Calculated properties

We ran r2SCAN + T-matrix and Boltzmann transport on Ga-site Sb in monoclinic Ga2O3 (octahedral Ga site, charge +2, no free-carrier scattering, 1e20 defects/cm³) (remark: this method missed its lab check on dopants that give free carriers; the defect's scattering is probably a little low; the longest shear waves are probably too slow) and found that its mean phonon-defect scattering rate at 1 THz (force-constant perturbation only) is 0.11 ns⁻¹.
When C-site Zr in zinc-blende SiC (neutral, Zr relaxed off the site, like an interstitial beside a vacancy, 1e20 defects/cm³) is calculated with PBEsol (partly with r2SCAN force constants) + T-matrix and Boltzmann transport (remark: the same calculation in r2SCAN missed its lab check; from a small supercell, whose images affect the defect strongly), the mean phonon-defect scattering rate at 2 THz (force-constant perturbation only) is 1.6 ns⁻¹, the mean phonon-defect scattering rate at 3 THz (force-constant perturbation only) is 53 ns⁻¹, the mean phonon-defect scattering rate at 4 THz (force-constant perturbation only) is 200 ns⁻¹, the mean phonon-defect scattering rate at 6 THz (force-constant perturbation only) is 110 ns⁻¹, the mean phonon-defect scattering rate at 8 THz (force-constant perturbation only) is 170 ns⁻¹ and the mean phonon-defect scattering rate at 12 THz (force-constant perturbation only) is 150 ns⁻¹.